DFT results

hybrid DFT (HSE06) gives BaMn2O6Sr (P-6m2) (FM ordering) a calculated band gap of 2.66 eV.